Compound, Space group, Case, Method, Result
ZnYAsO(100) surface, P4/nmm, film thickness 4.0 Å, MACE-MPA-0 (machine-learned potential), surface formation energy 0.71 J m⁻²
TaSbO5, Amm2, -, revPBE, computed max. energy gap near EF 1.377 eV; computed energy of the lowest unoccupied state relative to the highest occupied state 1.377 eV